DFT results

At the GGA-PBEsol level, Mg2SnSiO6 (space group Cc) shows an E$_f$ of -2.4 eV per atom.

According to DFT-LDA, Li$_2$TaNbS$_6$ (space group P4/m, tetragonal) (remark: doubtful: it includes the strain energy of another functional's geometry) has an E$_f$ of -1.0 eV per atom.

At the GGA-PBEsol level, InGaPAs (space group P3m1, trigonal) (remark: doubtful: it includes the strain energy of another functional's geometry) shows an E$_f$ of -0.2 eV per atom.

At the rev-vdW-DF2 level, SbB$_2$N$_3$ (space group P6$_3$/mmc, hexagonal) shows an E$_f$ of 0.5 eV per atom.

According to GGA-PBE, ordered HgSe$_{0.5}$Te$_{0.5}$ (space group P-4m2, tetragonal) has an E$_f$ of -0.2 eV per atom.

At the PET-MAD-S 1.6 (machine-learned potential) level, PdCdP$_4$ (space group Pc, monoclinic) shows an E$_f$ of -0.2 eV per atom.

At the GGA-PBE level, V2Co3Cu3 (space group C2/m) shows an E$_f$ of 0.0 eV per atom.

At the PET-OMAD-S (machine-learned potential) level, Pb2CGe (space group R3m) shows an E$_f$ of 1.0 eV per atom.